DFT results

We ran r2SCAN+rVV10 on Ba2Rh (C2/m) and found that its volume magnetization μ0M is 0.015 T and its Fermi-level spin polarization is -5 %.
We ran HSE06 on monoclinic ReO3Cl (#14) and found that its calculated band-gap energy is 5.09 eV.
When orthorhombic FrNdCdSe3 (francium neodymium cadmium selenide) (#63) is calculated with r2SCAN+rVV10, the a-axis hole mass mh,a is 0.44 m_e, the hole effective mass along the c axis is 2.4 m_e and the m*h,b is 2.9 m_e.
When Sr8Cr3N8 (C2/m) is calculated with r2SCAN, the net magnetization is 0.00 μ_B/atom.
We ran r2SCAN on monoclinic Ir-Pt-Ga compound IrPt2Ga8 (#12) and found that its Fermi-level density of states g(EF) in the presence of SOC is 0.26 per eV per atom.
We ran r2SCAN on CeCuAl3 (I4mm) and found that its electric field gradient Vzz at Cu is 0.64 ×10²¹ V/m², its electric field gradient asymmetry η at the copper nucleus is 0.02, its absolute value of eQV_zz/h at the copper nucleus is 3.42 MHz and its highest-frequency Cu NQR line is 1.71 MHz.
When monoclinic PbPdF5 (lead palladium fluoride) (#15) is calculated with r2SCAN, the electron occupation of the 6s subshell per lead atom is 1.9, the centroid of the occupied Pb 6s PDOS (E_VBM = 0) is -5.19 eV, the electron occupation of the 6p subshell per lead atom is 0.6, the centroid of the occupied Pb 6p PDOS (E_VBM = 0) is -4.08 eV, the electron occupation of the 4d subshell per palladium atom is 7.9 and the centroid of the occupied Pd 4d PDOS (E_VBM = 0) is -2.82 eV.
When Ca2NiIrSn4 (Amm2) is calculated with r2SCAN, the L* value is 74, the CIE a* is 1, the yellowness (b*) is -1 and the CIELAB chroma C* is 1.
When monoclinic ordered RbSr0.5Ca0.5F3 (#14) is calculated with r2SCAN, the electron band mass is 0.52 m_e.
When hexagonal SnP3O9 (#188) is calculated with HSE06, the magnitude of the largest Sn magnetic moment within atomic spheres is 0.22 Bohr magnetons.
We ran r2SCAN on TiNbCP (P63mc) and found that its electric field gradient Vzz at Ti is 0.17 ×10²¹ V/m², its electric field gradient asymmetry η at the titanium nucleus is 0.00, its absolute value of eQV_zz/h at the titanium nucleus is 1.01 MHz, its highest-frequency Ti NQR line is 0.217 MHz, its electric field gradient Vzz at Nb is -2.11 ×10²¹ V/m² and its electric field gradient asymmetry η at the niobium nucleus is 0.00.
When rhombohedral Fr-Cd-Bi compound Fr4CdBi2 (#166) is calculated with r2SCAN+rVV10, the ΔHf is -0.46 eV atom⁻¹.